| crystal | case | theory | remark | calculated mean energy of the third-lowest majority-spin impurity band in the gap above the valence band edge [eV] | calculated bottom of the third-lowest majority-spin impurity band in the gap (above the valence band edge) [eV] | calculated top of the third-lowest majority-spin impurity band in the gap (above the valence band edge) [eV] | occupancy of the third-lowest majority-spin impurity band within the band gap [%] | share on Tl of the third-lowest majority-spin impurity band in the gap [%] | share on Tl's neighbors of the third-lowest majority-spin impurity band in the gap [%] |
|---|---|---|---|---|---|---|---|---|---|
| 4H-SiC (P63mc) with Tl on 2.78% of the C sites (1.3×10²¹ cm⁻³) | periodic array of neutral dopants, site beside 4 Si (hexagonal), at the undoped r2SCAN lattice, site symmetry 3m, no spin-orbit coupling | HSE06 on r2SCAN geometries | not checked against measurements; another form is close in energy, and other methods may prefer it | 2.00 | 1.91 | 2.23 | 100 | 30 | 25 |